Calculated properties

Within optB88-vdW, W4Cr9 (space group R-3m) (remark: doubtful: it includes the strain energy of another functional's geometry) is found to have an energy of formation of 0.1 eV per atom. Si substituting for S (site 3 of 4) in 6R-TaS2 (space group R3m) (1 in 16) was studied in r2SCAN+D3(BJ)+SOC (remark: doubtful: it includes the strain energy of another functional's geometry), where its substitution energy equals 4.2 eV.